Calculated properties

compound & symmetry & functional & result \\
\hline
Sc2Rh4TlAl & P4/mmm & vdW-DF3-opt1 & N(E) within ~0.2 eV of E$_F$ 0.228 states/eV per atom \\
BaSbTe2F & P4/mmm & GGA-PBEsol & N(E) within ~0.2 eV of E$_F$ 0.029 states/eV per atom; G$_{VRH}$ 23.64 GPa; Young's modulus E in the Hill approximation 61.05 GPa; second-order elastic constant C$_{11}$ 111.9 GPa; second-order elastic constant C$_{12}$ 18.67 GPa; second-order elastic constant C$_{13}$ 16.33 GPa \\
Y$_3$Li$_2$NaS$_6$ & No. 12 & PET-OMat-S (machine-learned potential) & G$_{VRH}$ 27.68 GPa; Young's modulus E in the Hill approximation 69.16 GPa; isotropic Poisson ratio (VRH) 0.249; polycrystalline P-wave velocity 5.075 km s⁻¹; transverse elastic wave velocity in the polycrystal 2.934 km s⁻¹; Debye temperature from elastic constants 349.6 K \\
RhBaF$_6$ & No. 166 & HSE06 hybrid DFT & magnetic moment per atom 0.12 μB per atom \\